Relaxed structures from a DFT study of cyclo[CH(CH3)CH2CH2CH2CH2] adsorbed on Ir(100)

They can include metastable forms and reference structures, such as a clean host or a free molecule. Learned potentials proposed many of the starting structures, and made any amorphous part.

A slab (C6H12Ir80), relaxed in rev-vdW-DF2 with the first 48 atoms held:
98
Lattice="10.9144 0 0 0 10.9144 0 0 0 25" pbc="T T F"
Ir 0 0 6
Ir 2.729 0 6
Ir 5.457 0 6
Ir 8.186 0 6
Ir 0 2.729 6
Ir 2.729 2.729 6
Ir 5.457 2.729 6
Ir 8.186 2.729 6
Ir 0 5.457 6
Ir 2.729 5.457 6
Ir 5.457 5.457 6
Ir 8.186 5.457 6
Ir 0 8.186 6
Ir 2.729 8.186 6
Ir 5.457 8.186 6
Ir 8.186 8.186 6
Ir 1.364 1.364 7.929
Ir 4.093 1.364 7.929
Ir 6.822 1.364 7.929
Ir 9.55 1.364 7.929
Ir 1.364 4.093 7.929
Ir 4.093 4.093 7.929
Ir 6.822 4.093 7.929
Ir 9.55 4.093 7.929
Ir 1.364 6.822 7.929
Ir 4.093 6.822 7.929
Ir 6.822 6.822 7.929
Ir 9.55 6.822 7.929
Ir 1.364 9.55 7.929
Ir 4.093 9.55 7.929
Ir 6.822 9.55 7.929
Ir 9.55 9.55 7.929
Ir 0 0 9.859
Ir 2.729 0 9.859
Ir 5.457 0 9.859
Ir 8.186 0 9.859
Ir 0 2.729 9.859
Ir 2.729 2.729 9.859
Ir 5.457 2.729 9.859
Ir 8.186 2.729 9.859
Ir 0 5.457 9.859
Ir 2.729 5.457 9.859
Ir 5.457 5.457 9.859
Ir 8.186 5.457 9.859
Ir 0 8.186 9.859
Ir 2.729 8.186 9.859
Ir 5.457 8.186 9.859
Ir 8.186 8.186 9.859
Ir 1.363 1.364 11.821
Ir 4.09 1.364 11.817
Ir 6.824 1.365 11.816
Ir 9.552 1.365 11.82
Ir 1.363 4.091 11.82
Ir 4.093 4.095 11.82
Ir 6.821 4.096 11.821
Ir 9.551 4.091 11.819
Ir 1.364 6.821 11.818
Ir 4.095 6.822 11.822
Ir 6.818 6.822 11.826
Ir 9.549 6.821 11.818
Ir 4.094 9.547 11.821
Ir 6.82 9.548 11.821
Ir 1.364 9.552 11.819
Ir 9.551 9.553 11.818
Ir 0 0 13.641
Ir 5.458 0.01 13.635
Ir 8.184 -0.001 13.641
Ir 0 2.729 13.641
Ir 2.729 2.729 13.642
Ir 5.457 2.721 13.636
Ir 8.184 2.729 13.642
Ir -0.001 5.457 13.639
Ir 2.723 5.459 13.639
Ir 8.192 5.457 13.642
Ir 0 8.186 13.639
Ir 2.721 8.184 13.638
Ir 8.196 8.188 13.639
Ir 2.73 10.913 13.642
Ir 5.454 5.44 13.656
Ir 5.454 8.197 13.664
H 5.482 8.148 15.637
H 5.446 5.527 15.79
H 7.719 5.787 16.346
H 7.728 8.171 16.374
H 3.729 6.934 16.794
C 5.574 8.144 16.797
H 5.784 10.304 16.838
C 5.594 5.748 16.895
H 4.101 9.733 16.956
C 7.048 6.194 17.127
C 7.021 7.743 17.111
C 4.731 6.954 17.252
C 5.137 9.518 17.259
H 5.316 4.814 17.404
H 7.423 5.814 18.089
H 7.304 8.158 18.093
H 4.596 7.015 18.349
H 5.197 9.581 18.359

A slab (C6H12Ir80), relaxed in rev-vdW-DF2 with the first 48 atoms held:
98
Lattice="10.9144 0 0 0 10.9144 0 0 0 25" pbc="T T F"
Ir 0 0 6
Ir 2.729 0 6
Ir 5.457 0 6
Ir 8.186 0 6
Ir 0 2.729 6
Ir 2.729 2.729 6
Ir 5.457 2.729 6
Ir 8.186 2.729 6
Ir 0 5.457 6
Ir 2.729 5.457 6
Ir 5.457 5.457 6
Ir 8.186 5.457 6
Ir 0 8.186 6
Ir 2.729 8.186 6
Ir 5.457 8.186 6
Ir 8.186 8.186 6
Ir 1.364 1.364 7.929
Ir 4.093 1.364 7.929
Ir 6.822 1.364 7.929
Ir 9.55 1.364 7.929
Ir 1.364 4.093 7.929
Ir 4.093 4.093 7.929
Ir 6.822 4.093 7.929
Ir 9.55 4.093 7.929
Ir 1.364 6.822 7.929
Ir 4.093 6.822 7.929
Ir 6.822 6.822 7.929
Ir 9.55 6.822 7.929
Ir 1.364 9.55 7.929
Ir 4.093 9.55 7.929
Ir 6.822 9.55 7.929
Ir 9.55 9.55 7.929
Ir 0 0 9.859
Ir 2.729 0 9.859
Ir 5.457 0 9.859
Ir 8.186 0 9.859
Ir 0 2.729 9.859
Ir 2.729 2.729 9.859
Ir 5.457 2.729 9.859
Ir 8.186 2.729 9.859
Ir 0 5.457 9.859
Ir 2.729 5.457 9.859
Ir 5.457 5.457 9.859
Ir 8.186 5.457 9.859
Ir 0 8.186 9.859
Ir 2.729 8.186 9.859
Ir 5.457 8.186 9.859
Ir 8.186 8.186 9.859
Ir 1.365 1.363 11.82
Ir 4.092 1.362 11.819
Ir 6.822 1.367 11.821
Ir 9.55 1.366 11.82
Ir 1.364 4.092 11.818
Ir 4.094 4.093 11.818
Ir 6.824 4.093 11.826
Ir 9.548 4.093 11.822
Ir 1.364 6.823 11.82
Ir 4.092 6.824 11.818
Ir 6.823 6.819 11.821
Ir 9.549 6.819 11.821
Ir 1.366 9.55 11.821
Ir 4.091 9.551 11.82
Ir 6.819 9.55 11.816
Ir 9.553 9.55 11.817
Ir 2.729 0 13.641
Ir 5.458 0 13.642
Ir 10.913 0 13.642
Ir 0.005 2.73 13.64
Ir 2.729 2.729 13.639
Ir 5.45 2.728 13.642
Ir 0.007 5.456 13.639
Ir 2.729 5.457 13.638
Ir 5.446 5.46 13.638
Ir 2.729 8.186 13.641
Ir 5.458 8.186 13.641
Ir 8.185 8.196 13.635
Ir 10.913 8.185 13.642
Ir 8.186 10.907 13.636
Ir 8.19 2.712 13.656
Ir 8.189 5.468 13.664
H 8.14 5.425 15.638
H 8.152 2.802 15.803
H 5.87 3.094 16.293
H 5.878 5.477 16.329
H 9.856 4.202 16.841
C 8.022 5.428 16.795
H 7.829 7.59 16.821
C 7.978 3.032 16.902
H 9.504 7.006 16.98
C 6.523 3.493 17.094
C 6.565 5.04 17.08
C 8.843 4.232 17.275
C 8.459 6.8 17.261
H 8.233 2.099 17.424
H 6.114 3.115 18.043
H 6.265 5.459 18.056
H 8.952 4.297 18.374
H 8.376 6.869 18.358

A slab (C6H12Ir80), relaxed in rev-vdW-DF2 with the first 48 atoms held:
98
Lattice="10.9144 0 0 0 10.9144 0 0 0 25" pbc="T T F"
Ir 0 0 6
Ir 2.729 0 6
Ir 5.457 0 6
Ir 8.186 0 6
Ir 0 2.729 6
Ir 2.729 2.729 6
Ir 5.457 2.729 6
Ir 8.186 2.729 6
Ir 0 5.457 6
Ir 2.729 5.457 6
Ir 5.457 5.457 6
Ir 8.186 5.457 6
Ir 0 8.186 6
Ir 2.729 8.186 6
Ir 5.457 8.186 6
Ir 8.186 8.186 6
Ir 1.364 1.364 7.929
Ir 4.093 1.364 7.929
Ir 6.822 1.364 7.929
Ir 9.55 1.364 7.929
Ir 1.364 4.093 7.929
Ir 4.093 4.093 7.929
Ir 6.822 4.093 7.929
Ir 9.55 4.093 7.929
Ir 1.364 6.822 7.929
Ir 4.093 6.822 7.929
Ir 6.822 6.822 7.929
Ir 9.55 6.822 7.929
Ir 1.364 9.55 7.929
Ir 4.093 9.55 7.929
Ir 6.822 9.55 7.929
Ir 9.55 9.55 7.929
Ir 0 0 9.859
Ir 2.729 0 9.859
Ir 5.457 0 9.859
Ir 8.186 0 9.859
Ir 0 2.729 9.859
Ir 2.729 2.729 9.859
Ir 5.457 2.729 9.859
Ir 8.186 2.729 9.859
Ir 0 5.457 9.859
Ir 2.729 5.457 9.859
Ir 5.457 5.457 9.859
Ir 8.186 5.457 9.859
Ir 0 8.186 9.859
Ir 2.729 8.186 9.859
Ir 5.457 8.186 9.859
Ir 8.186 8.186 9.859
Ir 1.362 1.364 11.821
Ir 4.093 1.367 11.817
Ir 6.824 1.363 11.821
Ir 9.55 1.362 11.827
Ir 1.367 4.094 11.819
Ir 4.092 4.095 11.82
Ir 6.819 4.094 11.817
Ir 9.55 4.092 11.818
Ir 1.366 6.821 11.82
Ir 4.093 6.82 11.821
Ir 6.82 6.822 11.82
Ir 9.551 6.822 11.818
Ir 4.093 9.547 11.817
Ir 1.363 9.55 11.82
Ir 6.824 9.552 11.821
Ir 9.55 9.552 11.822
Ir 2.736 0 13.636
Ir 5.447 0.001 13.636
Ir 0.001 2.736 13.643
Ir 2.729 2.728 13.641
Ir 5.457 2.728 13.64
Ir 8.183 2.74 13.639
Ir 0 5.457 13.639
Ir 2.729 5.457 13.641
Ir 5.457 5.457 13.641
Ir 8.186 5.457 13.638
Ir 2.728 8.187 13.642
Ir 5.458 8.187 13.642
Ir 8.187 8.179 13.639
Ir 10.913 8.181 13.64
Ir 0.017 10.91 13.656
Ir 8.175 10.91 13.664
H 8.233 0.072 15.645
H 10.853 0.055 15.81
H 8.21 2.357 16.247
H 10.59 2.355 16.242
C 8.233 0.232 16.797
H 6.073 0.444 16.82
C 10.629 0.262 16.904
H 9.446 9.306 16.904
C 8.632 1.694 17.031
H 6.643 9.685 17.035
C 10.179 1.725 17.057
C 9.422 10.332 17.304
C 6.858 10.737 17.28
H 0.647 0.015 17.432
H 8.206 2.039 17.988
H 10.554 2.155 17.998
H 9.357 10.261 18.407
H 6.792 10.859 18.374

A slab (C6H12Ir80), relaxed in rev-vdW-DF2 with the first 48 atoms held:
98
Lattice="10.9144 0 0 0 10.9144 0 0 0 25" pbc="T T F"
Ir 0 0 6
Ir 2.729 0 6
Ir 5.457 0 6
Ir 8.186 0 6
Ir 0 2.729 6
Ir 2.729 2.729 6
Ir 5.457 2.729 6
Ir 8.186 2.729 6
Ir 0 5.457 6
Ir 2.729 5.457 6
Ir 5.457 5.457 6
Ir 8.186 5.457 6
Ir 0 8.186 6
Ir 2.729 8.186 6
Ir 5.457 8.186 6
Ir 8.186 8.186 6
Ir 1.364 1.364 7.929
Ir 4.093 1.364 7.929
Ir 6.822 1.364 7.929
Ir 9.55 1.364 7.929
Ir 1.364 4.093 7.929
Ir 4.093 4.093 7.929
Ir 6.822 4.093 7.929
Ir 9.55 4.093 7.929
Ir 1.364 6.822 7.929
Ir 4.093 6.822 7.929
Ir 6.822 6.822 7.929
Ir 9.55 6.822 7.929
Ir 1.364 9.55 7.929
Ir 4.093 9.55 7.929
Ir 6.822 9.55 7.929
Ir 9.55 9.55 7.929
Ir 0 0 9.859
Ir 2.729 0 9.859
Ir 5.457 0 9.859
Ir 8.186 0 9.859
Ir 0 2.729 9.859
Ir 2.729 2.729 9.859
Ir 5.457 2.729 9.859
Ir 8.186 2.729 9.859
Ir 0 5.457 9.859
Ir 2.729 5.457 9.859
Ir 5.457 5.457 9.859
Ir 8.186 5.457 9.859
Ir 0 8.186 9.859
Ir 2.729 8.186 9.859
Ir 5.457 8.186 9.859
Ir 8.186 8.186 9.859
Ir 1.362 1.365 11.821
Ir 4.093 1.363 11.817
Ir 6.824 1.365 11.821
Ir 9.55 1.367 11.829
Ir 1.364 4.092 11.819
Ir 4.093 4.095 11.818
Ir 6.822 4.092 11.819
Ir 9.55 4.091 11.821
Ir 1.366 6.821 11.819
Ir 4.093 6.823 11.82
Ir 6.82 6.821 11.819
Ir 9.55 6.822 11.818
Ir 1.367 9.549 11.817
Ir 4.093 9.548 11.82
Ir 6.819 9.549 11.817
Ir 9.55 9.552 11.819
Ir 2.73 0.001 13.639
Ir 5.456 0.001 13.639
Ir 2.735 2.729 13.636
Ir 5.451 2.729 13.637
Ir 0.001 5.463 13.639
Ir 2.729 5.456 13.641
Ir 5.457 5.456 13.641
Ir 8.185 5.463 13.639
Ir 0 8.184 13.638
Ir 2.728 8.186 13.64
Ir 5.458 8.186 13.64
Ir 8.186 8.184 13.638
Ir 0.006 10.904 13.645
Ir 8.18 10.904 13.644
Ir 0.011 2.737 13.657
Ir 8.175 2.736 13.657
H 10.88 2.617 15.845
H 8.252 2.622 15.858
H 8.372 0.255 16.042
H 10.74 0.253 16.017
H 9.576 4.748 16.212
C 8.791 0.79 16.928
C 10.34 0.785 16.916
C 8.38 2.266 16.929
C 10.76 2.259 16.917
C 9.58 4.523 17.295
H 0.814 2.458 17.398
H 7.418 2.473 17.419
C 9.575 3.019 17.521
H 8.692 5.002 17.735
H 10.474 4.996 17.728
H 10.752 0.249 17.784
H 8.392 0.263 17.809
H 9.58 2.822 18.614
